Computed values

When the (10-10) surface of CsMnBr3 in P63/mmc (6.5 Å film) is calculated with HISS (remark: not the ground state), the magnetic moment is 1.00 μB per atom.
We ran HSE03 on a sheet of Mn2CoO6 in P-31m (1 layer) and found that its magnetic moment is 0.78 μB per atom.
We ran mBEEF on tetragonal CaMnSb₂(1 0 0) in P4/nmm (slab thickness = 10.7 Å) (remark: not the ground state) and found that its magnetic moment is 0.91 μB per atom.
We ran r²SCAN on the (100) surface of FeRhNi2 in I4/mmm (7.1 Å film) and found that its magnetic moment is 1.44 μB per atom.
When orthorhombic Pt₅Ni(0 1 0) in Cmmm (slab thickness = 17.4 Å) is calculated with rMS-RPBEl, the magnetic moment is 0.28 μB per atom.
We ran LDA on the (110) surface of FePt2Au in P4/mmm (5.9 Å film) and found that its magnetic moment is 0.95 μB per atom.
We ran PBEsol on Cs2LiCrBr6 in P-3m1 and found that its magnetic moment is 0.30 μB per atom.
When tetragonal Cs₂IrFCl₅(1 0 0) in I4mm (slab thickness = 7.1 Å) is calculated with PBEsol, the magnetic moment is 0.11 μB per atom.